Crystal, System, Theory, Remark, Result
"substrate-free Hf0.5Zr0.5O2 film with a thickness of 8 cation layers, cut parallel to the (011) plane of the polar Pca21 crystal", "polarization along c, Hf and Zr on alternating planes, (1×2) surface cell of 75 Å² with 3 OH⁻ bound to the positive side and 3 H⁺ to the negative side", one-shot HSE06 on r2SCAN+rVV10 orbitals and geometries, not checked against measurements, bulk energy of the parent phase with respect to monoclinic P21/c bulk 66.1 meV per cation
"substrate-free ZrO2 film with a thickness of 8 cation layers, cut parallel to the (101) plane of the polar Pca21 crystal", "polar axis ∥ c, 3 O_ads (peroxide)/37 Å² on each face", LDA on r2SCAN+rVV10 geometries, not checked against measurements, bulk energy of the parent phase with respect to monoclinic P21/c bulk 40.1 meV per cation; vacuum level offset ΔE_vac (positive polar face minus negative polar face) -1.82 eV
a free-standing (201) film of 3 cation layers cut from antipolar orthorhombic (Pbca) HfO2, "indexed on a 10.0 × 5.2 × 5.0 Å cell, bare", one-shot HSE06 on r2SCAN+rVV10 orbitals and geometries, not checked against measurements, bulk energy of the parent phase with respect to monoclinic P21/c bulk 56.9 meV per cation